Simulation summary

compound & case & functional & remark & result \\
\hline
2×1 reconstruction of the clean Si(001) surface & reaction SiH4(g) → SiH3* + H* (dissociative adsorption) at the two atoms of one dimer (bare Si and bare Si), 2.36 nm² cell & r2SCAN+rVV10 & not checked against measurements & adsorption energy before reaction (negative if bound) -0.41 eV; reaction energy (from the separated reactants to the product) -2.22 eV \\
a-SiO$_2$ surface, OH coverage 4.1 nm⁻² & reaction O-H* + SiPh(OMe)3 → O-Si(OMe)3* + C6H6 (first ligand exchange), 1.45 nm² cell & RPBE//r2SCAN+rVV10 & not checked against measurements; one patch of a glass that a learned potential made & adsorption energy before reaction (negative if bound) 0.25 eV; reaction energy (from the separated reactants to the separated products) -1.32 eV; reaction energy (from the separated reactants to the separated products, at the best site found) -1.26 eV; reaction energy (from the separated reactants to the adsorbed products, before desorption) -0.65 eV; desorption energy of the gaseous product -0.67 eV \\